DFT results

a 5-atom Cu cluster on Si(100)-(2×1), with one OH and one H on each dimer, and every OH on the same side of the row (lowest form found, unreacted with the surface) was studied in r2SCAN+rVV10 (remark: this method missed its lab check; an atom lies within the surface; may include a change of the surface itself; includes the cost of raising sunken adatoms to the surface; rests on an intact structure that is metastable against reacting with the surface), where its detachment energy of one atom to an isolated adatom equals 0.77 eV.

Within LDA, the perovskite polymorph of KTaO3 ((001) film at -1% biaxial strain, space group P4mm, pseudocubic axes a ≤ b, single domain at 0 K and fixed strain) (remark: the same calculation in r2SCAN+rVV10 missed its lab check; functionals disagree over twofold along one direction; functionals disagree on how polar it is; the cell is polar, so this may be a frozen ferroelectric's response; the soft mode is very sensitive to the pseudopotentials) is found to have a Tr(ε_static)/3 of 205, a static dielectric constant εs normal to the film plane of 458, a static k-value in the a direction of 77.9, a b-axis static k value of 77.9 and a static k value in the c direction of 458.